Simulation summary

Formula; Case; Method; Result
gas-phase WF₆ + GeH₄ ligand-exchange product complex before dissociation into WHF₅ and GeH₃F; spin-zero state; ωB97X-D3(BJ); "entropy at 298 K and 1 bar relative to the separated reactants -114.1 J/(mol K); total Hirshfeld charge on the first reactant's atoms -0.28 e"
reactant complex of the gas-phase protolysis Al(CH3CH(CH3)O)(CH3)2 + PH3 → Al(CH3CH(CH3)O)(CH3)(PH2) + CH4; spin-zero state; ωB97X-D3(BJ); "entropy at 298 K and 1 bar relative to the separated reactants -152.5 J/(mol K); total Hirshfeld charge on the first reactant's atoms -0.26 e"
post-reaction complex of the gas-phase protolysis Ta(N(CH₃)₂)5 + H₂O₂ → Ta(N(CH₃)₂)4(OOH) + HN(CH₃)₂; spin-zero state; ωB97X-D3(BJ); "entropy at 298 K and 1 bar relative to the separated reactants -185.8 J/(mol K); total Hirshfeld charge on the first reactant's atoms 0.13 e"
reactant complex of the gas-phase oxidative addition Ru(PhEt) + HBr → RuH(PhEt)Br; "triplet; PhEt: ethylbenzene"; ωB97X-D3(BJ) (ωB97X-V for some structures); entropy at 298 K and 1 bar relative to the separated reactants -123.3 J/(mol K)
product complex of the gas-phase ligand exchange Ru(Me-amd)2(CO)2 + AlCl3 → Ru(Me-amd)Cl(CO)2 + Al(Me-amd)Cl2; "singlet; Me-amd: N,N'-dimethylacetamidinate"; ωB97X-D3(BJ); "entropy at 298 K and 1 bar relative to the separated reactants -226.5 J/(mol K); N-Al distance (additional bond between the two reactants) 1.98 Å; N-Al Mayer bond order (additional bond between the two reactants) 0.62; total Hirshfeld charge on the first reactant's atoms 0.53 e"
entrance-channel complex of the gas-phase W(OH)₂F₄ + H₂O → W(OH)₃F₃ + HF protolysis; spin-zero state; ωB97X-D3(BJ); "entropy at 298 K and 1 bar relative to the separated reactants -142.0 J/(mol K); H-O distance (additional bond between the two reactants) 1.63 Å; H-O Mayer bond order (additional bond between the two reactants) 0.15; total Hirshfeld charge on the first reactant's atoms -0.13 e"
gas-phase VCl₄ + Zn(C₂H₅)₂ ligand-exchange product complex before dissociation into V(C₂H₅)Cl₃ and Zn(C₂H₅)Cl; multiplicity = 2; ωB97X-D3(BJ); "entropy at 298 K and 1 bar relative to the separated reactants -175.8 J/(mol K); V-C distance (additional bond between the two reactants) 2.44 Å; V-C Mayer bond order (additional bond between the two reactants) 0.24; V-H distance (additional bond between the two reactants) 2.05 Å; V-H Mayer bond order (additional bond between the two reactants) 0.19; Cl-Zn distance (shorter additional bond between the two reactants) 2.49 Å"
prereaction complex for the ligand exchange IrCl₃(g) + SiH₃N(CH₃)₂(g) → Ir(N(CH₃)₂)Cl₂(g) + SiH₃Cl(g); multiplicity = 3; ωB97X-D3(BJ); "entropy at 298 K and 1 bar relative to the separated reactants -199.4 J/(mol K); Ir-Si distance (additional bond between the two reactants) 2.32 Å; Ir-Si Mayer bond order (additional bond between the two reactants) 0.65; Ir-H distance (additional bond between the two reactants) 1.66 Å; Ir-H Mayer bond order (additional bond between the two reactants) 0.49; total Hirshfeld charge on the first reactant's atoms -0.39 e"